Calculations on VAuRb<sub>2</sub>S<sub>4</sub> (Fddd) with r2SCAN+rVV10 yield a V<sub>zz</sub> at the Rb nucleus of -3.85 ×10²¹ V/m², an EFG asymmetry parameter η at the Rb site of 0.88, an absolute value of the nuclear quadrupole coupling constant of rubidium of 12.4 MHz, a Rb NQR frequency ν<sub>NQR</sub> (highest line) of 6.97 MHz, a V<sub>zz</sub> at the V nucleus of 0.192 ×10²¹ V/m² and an EFG asymmetry parameter η at the V site of 0.64. Calculations on Rh<sub>3</sub>NiK<sub>2</sub>F<sub>12</sub> (R-3m) with r2SCAN+U yield a V<sub>zz</sub> at the K nucleus of 0.22 ×10²¹ V/m², an EFG asymmetry parameter η at the K site of 0.00, an absolute value of the nuclear quadrupole coupling constant of potassium of 0.314 MHz, a K NQR frequency ν<sub>NQR</sub> (highest line) of 0.157 MHz, a V<sub>zz</sub> at the Ni nucleus of 0.70 ×10²¹ V/m² and an EFG asymmetry parameter η at the Ni site of 0.00. With r²SCAN, we obtain for ZnCoZr<sub>2</sub> (Amm2) a V<sub>zz</sub> at the Co nucleus of 3.86 ×10²¹ V/m², an EFG asymmetry parameter η at the Co site of 0.51, an absolute value of the nuclear quadrupole coupling constant of cobalt of 39.2 MHz, a Co NQR frequency ν<sub>NQR</sub> (highest line) of 8.18 MHz, a V<sub>zz</sub> at the Zn nucleus of 5.16 ×10²¹ V/m² and an EFG asymmetry parameter η at the Zn site of 0.23. Calculations on C<sub>18</sub>H<sub>10</sub>ClN<sub>3</sub>O<sub>3</sub> (P-1) with r2SCAN+rVV10 yield a V<sub>zz</sub> at the Cl nucleus of 35.1 ×10²¹ V/m², an EFG asymmetry parameter η at the Cl site of 0.11, an absolute value of the nuclear quadrupole coupling constant of chlorine of 69.2 MHz and a Cl NQR frequency ν<sub>NQR</sub> (highest line) of 34.7 MHz. With r²SCAN, we obtain for Ti7GaN2 (Fm-3m) a V<sub>zz</sub> at the Ga nucleus of 0.00 ×10²¹ V/m² and a V<sub>zz</sub> at the N nucleus of 0.00 ×10²¹ V/m². With r2SCAN+rVV10, we obtain for VNiTe (P-3m1) a V<sub>zz</sub> at the Ni nucleus of -1.96 ×10²¹ V/m², an EFG asymmetry parameter η at the Ni site of 0.00, an absolute value of the nuclear quadrupole coupling constant of nickel of 7.66 MHz, a Ni NQR frequency ν<sub>NQR</sub> (highest line) of 3.83 MHz, a V<sub>zz</sub> at the V nucleus of 6.49 ×10²¹ V/m² and an EFG asymmetry parameter η at the V site of 0.00. With r2SCAN+rVV10, we obtain for C<sub>16</sub>H<sub>13</sub>IOSe (P-1) a V<sub>zz</sub> at the I nucleus of 111 ×10²¹ V/m², an EFG asymmetry parameter η at the I site of 0.17, an absolute value of the nuclear quadrupole coupling constant of iodine of 1844 MHz and an I NQR frequency ν<sub>NQR</sub> (highest line) of 550 MHz. Calculations on AgNbO3 (R3c) with r²SCAN yield a V<sub>zz</sub> at the O nucleus of -1.13 ×10²¹ V/m², an EFG asymmetry parameter η at the O site of 0.51, an absolute value of the nuclear quadrupole coupling constant of oxygen of 0.697 MHz and an O NQR frequency ν<sub>NQR</sub> (highest line) of 0.200 MHz. With r2SCAN+rVV10, we obtain for SnHgSe (P3m1) a V<sub>zz</sub> at the Sn nucleus of -4.75 ×10²¹ V/m², an EFG asymmetry parameter η at the Sn site of 0.00, a V<sub>zz</sub> at the Se nucleus of -7.86 ×10²¹ V/m² and an EFG asymmetry parameter η at the Se site of 0.00. Calculations on AgPd<sub>2</sub>Y<sub>2</sub> (P4/mbm) with r²SCAN yield a V<sub>zz</sub> at the Ag nucleus of 9.92 ×10²¹ V/m² and an EFG asymmetry parameter η at the Ag site of 0.00. Calculations on AlY<sub>2</sub>Li<sub>3</sub>S<sub>6</sub> (C2/m) with r²SCAN yield a V<sub>zz</sub> at the Y nucleus of 2.15 ×10²¹ V/m², an EFG asymmetry parameter η at the Y site of 0.09, a V<sub>zz</sub> at the Al nucleus of -0.31 ×10²¹ V/m², an EFG asymmetry parameter η at the Al site of 0.46, an absolute value of the nuclear quadrupole coupling constant of aluminum of 1.11 MHz and an Al NQR frequency ν<sub>NQR</sub> (highest line) of 0.322 MHz. Calculations on Pt<sub>12</sub>Mg<sub>3</sub>Ge (P4/mmm) with r²SCAN yield a V<sub>zz</sub> at the Ge nucleus of 0.52 ×10²¹ V/m², an EFG asymmetry parameter η at the Ge site of 0.00, an absolute value of the nuclear quadrupole coupling constant of germanium of 2.48 MHz and a Ge NQR frequency ν<sub>NQR</sub> (highest line) of 0.413 MHz. Calculations on Zr<sub>6</sub>CO (P-31c) with r²SCAN yield a V<sub>zz</sub> at the Zr nucleus of -10.1 ×10²¹ V/m², an EFG asymmetry parameter η at the Zr site of 0.28, an absolute value of the nuclear quadrupole coupling constant of zirconium of 43.0 MHz, a Zr NQR frequency ν<sub>NQR</sub> (highest line) of 12.7 MHz, a V<sub>zz</sub> at the C nucleus of -0.25 ×10²¹ V/m² and an EFG asymmetry parameter η at the C site of 0.00. Calculations on Sn<sub>2</sub>InNaI<sub>6</sub> (R3) with r2SCAN+rVV10 yield a V<sub>zz</sub> at the Na nucleus of 0.065 ×10²¹ V/m², an EFG asymmetry parameter η at the Na site of 0.00, an absolute value of the nuclear quadrupole coupling constant of sodium of 0.164 MHz, a Na NQR frequency ν<sub>NQR</sub> (highest line) of 0.082 MHz, a V<sub>zz</sub> at the In nucleus of 1.15 ×10²¹ V/m² and an EFG asymmetry parameter η at the In site of 0.00. Calculations on Ga<sub>5</sub>AgSe<sub>8</sub> (P-42m) with r2SCAN+rVV10 yield a V<sub>zz</sub> at the Ag nucleus of -4.08 ×10²¹ V/m² and an EFG asymmetry parameter η at the Ag site of 0.00. Calculations on Sn<sub>2</sub>ScY<sub>2</sub> (P4/mbm) with r²SCAN yield a V<sub>zz</sub> at the Y nucleus of 1.64 ×10²¹ V/m², an EFG asymmetry parameter η at the Y site of 0.44, a V<sub>zz</sub> at the Sc nucleus of 2.37 ×10²¹ V/m², an EFG asymmetry parameter η at the Sc site of 0.00, an absolute value of the nuclear quadrupole coupling constant of scandium of 12.6 MHz and a Sc NQR frequency ν<sub>NQR</sub> (highest line) of 2.70 MHz.